Computed values

We ran r2SCAN+rVV10 on Sc2Br2Cl (space group C2/m, monoclinic) and found that its computed smallest direct band-gap energy Eg,dir is 0.93 eV. When CsYbP2O7 (space group P21/c, monoclinic) is calculated with HSE06 hybrid DFT, the computed smallest direct band-gap energy Eg,dir is 4.95 eV.